Simulation summary

* α-sodium iridate, +2.4% strain along the [010] axis, no transverse cell relaxation: DFT-PBEsol average distance from each atom to its closest neighbor 2.121 Å, shortest Ir–X distance (X in the first shell) 2.035 Å, maximum first-shell bond length around iridium 2.051 Å